an O vacancy in amorphous InGaZnO4 of low density (4.75 g/cm³), 168-atom sample no. 6; r²SCAN (remark: a learned potential made the glass; not checked against measurements); average relative energy across all O sites, each only locally relaxed, with the most stable configuration found as zero, charge +2: 1.93 eV; σ_E over all O sites (q = +2, each only locally relaxed): 0.70 eV